Computed values

Hf3Mn2Al [P4/mmm, no. 123] by r²SCAN -> calculated E_g (with SOC) 0.00 eV
HfTiNi [Cmcm, no. 63] by r²SCAN -> calculated E_g (with SOC) 0.00 eV
Hf3VFe4 [P4/mmm, no. 123] by r²SCAN -> calculated E_g (with SOC) 0.00 eV
LaPdSb [P63/mmc, no. 194] by r2SCAN+rVV10 -> calculated E_g (with SOC) 0.00 eV
Pu2ClF4 [R-3m, no. 166] by r²SCAN -> calculated E_g (with SOC) 0.00 eV
SrNiIrSn2 [I-4m2] by r²SCAN -> calculated E_g (with SOC) 0.00 eV
Ba2ScSnO6 [Fm-3m, no. 225] by r²SCAN -> calculated E_g (with SOC) 0.00 eV
TaNi2Rh [P4/mmm, no. 123] by r²SCAN -> calculated E_g (with SOC) 0.00 eV
Hf4AlBi2 [I4/mcm] by r²SCAN -> calculated E_g (with SOC) 0.00 eV
NiPtGa [C2/m] by r²SCAN -> calculated E_g (with SOC) 0.00 eV
YTh2B6C3 [P6/mmm] by r²SCAN -> calculated E_g (with SOC) 0.00 eV
SrIn2Sn [P21/m, no. 11] by HSE06 -> calculated E_g (with SOC) 0.00 eV